Simulation summary

Within r2SCAN, neutral V_Ta in orthorhombic N3TaZn2 [Cmc2_1] is found to have a net magnetic moment of the vacancy supercell relative to the pristine supercell of 1 Bohr magnetons.